Calculated properties

formula; symmetry; case; method; remark; result
copper cadmium tin telluride Cu₂CdSnTe₄; I-42m, tetragonal; uniaxially strained by +0.75% along [100]; Hartree-Fock; doubtful; calculated band gap 6.16 eV
Cd₂Hg₂SeS₂Te; Pm, monoclinic; uniaxially strained by -1% along [010]; hybrid DFT (HSE06); -; calculated band gap 0.27 eV
FrAgF5; C2/m; +2% biaxial strain in the (010) plane, other dimensions held; PET-MAD-S 1.6 (machine-learned potential); without LO-TO splitting; top zone-centre optical mode 604 cm⁻¹
FeNi5; Cmmm; -; vdW-DF-C09; -; "density of electronic states g(E) within roughly 0.2 eV on either side of the Fermi level 0.981 states/eV per atom; spin polarisation near the Fermi level -67.51 %; maximum atom-resolved spin moment 2.728 Bohr magnetons"